Computed values

the reaction Ir(C2H4)(Cp)* → Ir(C2H4)* + (Cp)* on Ir(100) was studied in harmonic transition-state theory on RPBE//rev-vdW-DF2 (remark: an adsorbate's ring lies on the surface, and has nearly left its metal), where its log10(kf/s⁻¹) at 200 °C equals 7.1, its log10(kf/s⁻¹) at 300 °C equals 8.1 and its log10(kf/s⁻¹) at 400 °C equals 8.9.

Within harmonic transition-state theory on r2SCAN+rVV10//rev-vdW-DF2, the elementary step RuOF4* → RuF4* + O* on B-covered Ru(0001) with 23.6 preadsorbed B atoms per nm² (lateral cell area: 1.02 nm²) (remark: the same calculation in rev-vdW-DF2 missed its lab check on clean surfaces' barriers; it may split as it lands; the layer has a lower arrangement that the search missed; the surface itself rearranges; the layer rearranges into a higher form than its reference, and a lower one may exist; the search may have missed a lower arrangement of the layer; may be too fast, as any rise to the separated fragments isn't counted; further bonds break past the saddle) is found to have a log10(kf/s⁻¹) at 200 °C of 9.8, a log10(kf/s⁻¹) at 300 °C of 10.3 and a log10(kf/s⁻¹) at 400 °C of 10.6.

Within harmonic transition-state theory on RPBE//rev-vdW-DF2, the reaction MoO2I2* → MoOI2* + O* on Mo(321) precovered with 10.8 H per nm² (1.11 nm² cell) (remark: the layer rearranges into a higher form than its reference, and a lower one may exist; it may split as it lands; may be too fast, as any rise to the separated fragments isn't counted) is found to have a log10(kf/s⁻¹) at 200 °C of 9.0, a log10(kf/s⁻¹) at 300 °C of 9.8 and a log10(kf/s⁻¹) at 400 °C of 10.3.

Within harmonic transition-state theory on optB88-vdW//rev-vdW-DF2, the reaction Ti(CH3)Cp2* → Ti(CH3)(Cp)* + (Cp)* on Si-terminated C49-TiSi2(021) (axes a < c < b) (remark: the same calculation in rev-vdW-DF2 missed its lab check on barriers; DFT didn't follow the whole path) is found to have a log10(kf/s⁻¹) at 200 °C of 2.3, a log10(kf/s⁻¹) at 300 °C of 4.0, a log10(kf/s⁻¹) at 400 °C of 5.2 and a 300 °C reverse rate constant per site at unit coverages, log10(k/s⁻¹) of -0.9.

Within harmonic transition-state theory on optB88-vdW//rev-vdW-DF2, the reaction Rh(hfac)(CO)2* → Rh(CO)2* + hfac* on Rh(211) precovered with 5.6 NH per nm² (1.78 nm² cell, hfac: hexafluoroacetylacetonate) (remark: the same calculation in rev-vdW-DF2 missed its lab check on clean surfaces' barriers; a lower path may have been missed; may be too fast, as any rise to the separated fragments isn't counted; DFT didn't follow the whole path) is found to have a log10(kf/s⁻¹) at 200 °C of 6.4, a log10(kf/s⁻¹) at 300 °C of 7.7, a log10(kf/s⁻¹) at 400 °C of 8.6 and a log₁₀ of the reaction probability per gas-surface collision at 300 °C, without blocking by the layer of 0.0.

Within harmonic transition-state theory on rev-vdW-DF2, the reaction SiH4* → SiH3* + H* on Si-terminated tetragonal MoSi2(112) precovered with 3.6 (Cp) per nm² (lateral cell area: 1.65 nm²) (remark: this method missed its lab check on clean surfaces' barriers; the barrier may be too high, as the path starts above the reactants' lowest state; the layer rearranges into a higher form than its reference, and a lower one may exist; the search may have missed a lower arrangement of the layer) is found to have a log10(kf/s⁻¹) at 200 °C of 0.3, a log10(kf/s⁻¹) at 300 °C of 2.2, a log10(kf/s⁻¹) at 400 °C of 3.5 and a log₁₀ of the reaction probability per gas-surface collision at 300 °C, without blocking by the layer of -10.3.

Within harmonic transition-state theory on rev-vdW-DF2, the reaction Ru(dmbd)(CO)3* → Ru(CO)3* + dmbd* on Al-terminated RuAl(100) precovered with 1.2 dmbd per nm² (1.61 nm² cell, dmbd: 2,3-dimethylbutadiene) (remark: this method missed its lab check on clean surfaces' barriers; may be too fast, as any rise to the separated fragments isn't counted) is found to have a log10(kf/s⁻¹) at 200 °C of 6.5, a log10(kf/s⁻¹) at 300 °C of 7.8 and a log10(kf/s⁻¹) at 400 °C of 8.7.

the reaction Cu(C2H4)* → Cu* + C2H4* on Al/Cu-terminated θ-CuAl2(101) was studied in harmonic transition-state theory on r2SCAN+rVV10//rev-vdW-DF2 (remark: the same calculation in rev-vdW-DF2 missed its lab check on barriers), where its log10(kf/s⁻¹) at 200 °C equals 6.7, its log10(kf/s⁻¹) at 300 °C equals 7.6, its log10(kf/s⁻¹) at 400 °C equals 8.2 and its 300 °C reverse rate constant per site at unit coverages, log10(k/s⁻¹) equals 9.2.

Within harmonic transition-state theory on rev-vdW-DF2, the reaction Al(C2H5)2(acac)* → Al(C2H5)(acac)* + C2H5* on Al-terminated NiAl(100) (acac: acetylacetonate) (remark: this method missed its lab check on barriers) is found to have a log10(kf/s⁻¹) at 200 °C of 8.5, a log10(kf/s⁻¹) at 300 °C of 9.1, a log10(kf/s⁻¹) at 400 °C of 9.5, a 300 °C reverse rate constant per site at unit coverages, log10(k/s⁻¹) of 2.1 and a log10 γ at 300 °C, γ = reaction probability per gas-surface collision of 0.0.

Within harmonic transition-state theory on RPBE//rev-vdW-DF2, AlClF* → AlF* + Cl* on the Al-terminated Ni2Al3(10-11) surface is found to have a log10(kf/s⁻¹) at 200 °C of 9.5, a log10(kf/s⁻¹) at 300 °C of 10.1, a log10(kf/s⁻¹) at 400 °C of 10.5 and a 300 °C reverse rate constant per site at unit coverages, log10(k/s⁻¹) of 5.4.